| Crystal | Space group | Functional | Isotropic Poisson ratio (VRH) | Polycrystalline longitudinal elastic wave velocity v<sub>l</sub> [km/s] | v<sub>t</sub> (polycrystal) [km/s] | θ<sub>D</sub>^el [K] |
|---|---|---|---|---|---|---|
| rock-salt CaSe | Fm-3m | DFT (PBEsol) | 0.228 | 5.021 | 2.982 | 334.6 |
| Hf2PtPd | Amm2 | DFT (PBEsol) | 0.373 | 4.028 | 1.812 | 231.2 |